[r2SCAN on HSE06 geometries] wurtzite gallium nitride [P6₃mc, No. 186], Sc-N pair (Sc_Ga–Nᵢ), charge 0, spin 1/2, about C1 symmetry, nucleus: Ga with 4 N at 1.91 to 1.95 Å, 2.54 Å from the atom with the most spin: e²qQ/h for ⁶⁹Ga = 30.5 MHz, net unpaired spin inside the atomic Voronoi polyhedron = 0.030 electrons
[r2SCAN molecular dynamics] α-cristobalite SiO₂(101) surface with 4.9 F atoms per nm², one impact of a neutral 50 eV Ar atom, 0° off-normal, 0 K slab, initial line of flight 0.67 Å from F (0.9 Å above z = 0) and 1.21 Å from Si (0.6 Å below), depth z positive into the slab from the outermost host atom (remark: one trajectory, not a mean): projectile kinetic energy at 0.8 fs = 50.00 eV, projectile kinetic energy at 5 fs = 49.85 eV, projectile kinetic energy at 9.2 fs = 48.18 eV, projectile kinetic energy at 13.4 fs = 38.03 eV, projectile kinetic energy at 16.1 fs = 27.37 eV, projectile kinetic energy at 19.2 fs = 20.39 eV
[PBEsol] Al adatom on Rh(100) (remark: the same calculation in r2SCAN+rVV10 missed its lab check on metal adatoms): E_ad, free-atom reference (negative for exothermic adsorption) = -5.497 eV
[r2SCAN+rVV10] θ-TaN(0001), with a full layer of NH in the places of the next N, surface N atom (bonded to 3 Ta, and to Mo of the adsorbate; 0.1 Å above the adsorbate-free surface's top heavy atom) beside the adsorbed product of the step N-H* + MoO2Cl2 → N-MoO2Cl* + HCl, θ = 1.12 nm⁻² (remark: an idealized termination; the program warned about the relaxation's electronic state; the product may have lower forms): shortest N–Ta bond = 2.13 angstrom, N-Ta bond length (max) = 2.15 angstrom, d(N–Mo_ads) = 1.87 angstrom
[r2SCAN ΔSCF] amorphous In-Ga-Zn oxide (In:Ga:Zn = 1:3:2), Ga atom (neighbours O at 1.85, 1.85, 1.85 and 1.87 Å; nearest metal Zn at 3.10 Å; 3.13 Å from the defect) at interstitial H (charge +1; as a hydroxyl; nearest metals Ga at 2.4 Å, Zn at 2.6 Å, In at 3.0 Å, Ga at 3.1 Å and Zn at 3.3 Å) (remark: not checked against measurements; a learned potential made the glass; without the cell's charged background, about 0.2 eV higher per unit of positive charge): Ga 2p core-level binding energy shift relative to the Ga average in the defect-free film = 0.37 eV
[r2SCAN+rVV10] Sr/Nb co-substituted Pca2₁ ZrO₂ (Sr on 3.12% of cation sites, Nb on 6.25% of cation sites), stress-free, Zr₂₉Nb₂SrO₆₄ SQS supercell, one configuration (remark: not checked against measurements): unit-cell edge length a = 5.279 angstrom, b-axis lattice constant = 5.066 angstrom, lattice constant c = 5.092 angstrom
[optB88-vdW//rev-vdW-DF2] reaction Ru(acac)2(CO)₂* → Ru(CH₃C(O)CHC(CH₂)O)(acac)(CO)₂* + H* on Ru(0001) precovered with 5.7 CO per nm², 1.59 nm² cell, acac: acetylacetonate (remark: the same calculation in rev-vdW-DF2 missed its lab check on clean surfaces' barriers; any barrier to entering the layer is left out): transition-state energy referenced to the vapour-phase reactant = -2.65 eV
[r2SCAN] amorphous In-Zn oxide (In:Zn = 1:5), Zn atom (neighbours O at 1.86, 1.87 and 1.92 Å; nearest metal Zn at 2.75 Å; 2.21 Å from the defect) at an O vacancy (charge +2; the missing O was bonded to 4 Zn; nearest metals Zn at 2.2 Å, Zn at 2.2 Å, Zn at 2.3 Å, Zn at 2.6 Å and In at 2.9 Å) (remark: such values missed their lab check; a learned potential made the glass): ⁶⁷Zn quadrupolar coupling constant C_Q = 52.5 MHz, quadrupolar asymmetry = 0.38